PBEsol run on CoPdSi (F-43m) finished: energy of formation = -0.43 eV/atom
r²SCAN+rVV10 run on Nb5Pb2Te2 (I4/mmm) finished: energy of formation = -0.20 eV/atom